DFT results

UFe2B6 [Immm, No. 71], neutral missing Fe atom, 27-site supercell by GGA-PBEsol -> electronic density of states near the Fermi level (within about 0.4 eV) 0.745 states/eV per atom, total spin moment m_s of the cell 0.000 μ_B, largest local magnetic moment (spin contribution) 0.000 μ_B
ScCuGe [P-62m, No. 189], (10-10) facet, 11.1 Å thick film by GGA-PBEsol -> electronic density of states near the Fermi level (within about 0.2 eV) 0.332 states/eV per atom
NiAg4Al5 [Pm, No. 6] by optB86b-vdW -> electronic density of states near the Fermi level (within about 0.4 eV) 0.278 states/eV per atom
TaNi5 [C2/m] by EAM (force field) -> average volume per atom 11.6 A^3/atom
Hf3Zr2Se10, neutral Se vacancy (site 3 of 5) in a sheet, 30-atom cell by HSEsol (remark: doubtful) -> electron work function 4.77 eV
HfPtS2Se2 [P-3m1, No. 164], Sb-for-Se substitution, substituted fraction x = 1/8 by MS0 -> calculated ε(lowest unoccupied) − ε(highest occupied) 0.000 eV
MgLaCu2Al [I-4m2, No. 119] by r2SCAN+SOC -> electronic density of states near the Fermi level (within about 0.2 eV) 0.763 states/eV per atom
Sr3Zn2Sn2 [Immm, No. 71] by HSE -> electronic density of states near the Fermi level (within about 0.2 eV) 0.339 states/eV per atom